1. C for Si in the film (site 5, with 6 Ti and 2 Si as neighbours) at a contact of amorphous Ti0.50Si0.50 on Si, sample 7: r²SCAN (VASP, relaxed) segregation energy from the bulk -0.238 eV, shift of the electron barrier -0.112 eV, volume added by the dopant -11.7 Å³
2. Sb_Si defect coordinated to 2 Ge and 2 Si at site 1 in plane 3 of Si0.5Ge0.5/a-Ti0.50(Si,Ge)0.50 junction sample 2: r²SCAN (VASP, relaxed, spin orbit: False) segregation energy from the bulk -0.429 eV, shift of the electron barrier -0.278 eV, volume added by the dopant 11.5 Å³
3. B_Si in the film at the a-Ti0.50(Si,Ge)0.50/Si0.5Ge0.5 interface (sample 17, site 8, neighbors: 7 Ti, 1 Ge, 1 Si): PET-MAD (a learned potential, unrelaxed) segregation energy from the bulk -0.138 eV
4. indium replacing silicon at site 1 (surrounded by 2 Ti and 3 Si) in atomic plane 1 of sample 15 of an amorphous Ti0.50Si0.50 contact on silicon: r²SCAN (VASP, relaxed, spin orbit: False) segregation energy from the bulk -1.15 eV, shift of the electron barrier -0.0904 eV, volume added by the dopant 4.06 Å³
5. P for Si in the film (site 6, with 4 Ti, 1 Ge and 1 Si as neighbours) at a contact of amorphous Ti0.50(Si,Ge)0.50 on Si0.5Ge0.5, sample 12: PET-MAD (a learned potential, unrelaxed) segregation energy from the bulk -0.895 eV
6. Ga for Ge in plane 3 (site 4, with 2 Ge and 2 Si as neighbours) at a contact of amorphous Ti0.50(Si,Ge)0.50 on Si0.5Ge0.5, sample 1: PET-MAD (a learned potential, unrelaxed) segregation energy from the bulk -0.0716 eV
7. S for Ge in plane 2 (site 4, with 1 Ti and 4 Ge as neighbours) at a contact of amorphous Ti0.50Ge0.50 on Ge, sample 1: r²SCAN (VASP, relaxed) segregation energy from the bulk -1.50 eV, shift of the electron barrier -0.285 eV, volume added by the dopant 0.0693 Å³
8. sample 1 of the contact of amorphous Ni0.50Si0.50 on silicon with Si replaced by B at plane 3, site 2 (4 Si neighbours): HSE06 + SOC segregation energy from the bulk -0.543 eV, shift of the electron barrier 0.398 eV
9. phosphorus dopant replacing silicon at film site 2, next to 5 Ti and 2 Si atoms, in sample 23 of an amorphous Ti0.50Si0.50 contact to silicon: HSE06 + SOC segregation energy from the bulk -1.39 eV, shift of the electron barrier 0.0804 eV
10. boron dopant replacing silicon at film site 11, next to 7 Ti and 2 Si atoms, in sample 8 of an amorphous Ti0.50Si0.50 contact to silicon: r²SCAN (VASP, relaxed) segregation energy from the bulk -0.618 eV, shift of the electron barrier -0.0226 eV, volume added by the dopant -6.48 Å³
11. gallium replacing silicon at site 3 (surrounded by 4 Ti and 2 Si) in atomic plane 1 of sample 14 of an amorphous Ti0.50Si0.50 contact on silicon: r²SCAN (VASP, unrelaxed) segregation energy from the bulk -0.734 eV, shift of the electron barrier 0.0606 eV
12. selenium replacing silicon at site 4 (surrounded by 3 Ti and 3 Si) in atomic plane 2 of sample 14 of an amorphous Ti0.50Si0.50 contact on silicon: PET-MAD (a learned potential, unrelaxed) segregation energy from the bulk -0.725 eV
13. As for Si in plane 2 (site 1, with 4 Si as neighbours) at a contact of amorphous Ti0.50Si0.50 on Si, sample 17: r²SCAN (VASP, relaxed) segregation energy from the bulk -0.746 eV, shift of the electron barrier -0.201 eV, volume added by the dopant 3.24 Å³
14. In_Si defect coordinated to 2 Ge and 2 Si at site 1 in plane 3 of Si0.5Ge0.5/a-Ti0.50(Si,Ge)0.50 junction sample 10: r²SCAN (VASP, relaxed) segregation energy from the bulk -0.478 eV, shift of the electron barrier 0.358 eV, volume added by the dopant 2.57 Å³
15. B for Si in plane 3 (site 1, with 4 Si as neighbours) at a contact of amorphous Hf0.50Si0.50 on Si, sample 2: r²SCAN (VASP, relaxed, spin orbit: False) segregation energy from the bulk -0.915 eV, shift of the electron barrier 0.0686 eV, volume added by the dopant -8.92 Å³
16. antimony dopant replacing silicon at film site 8, next to 8 Ti and 1 Si atoms, in sample 2 of an amorphous Ti0.62Si0.38 contact to silicon: r²SCAN (VASP, relaxed, spin orbit: False) segregation energy from the bulk -0.214 eV, shift of the electron barrier 0.0343 eV, volume added by the dopant 3.98 Å³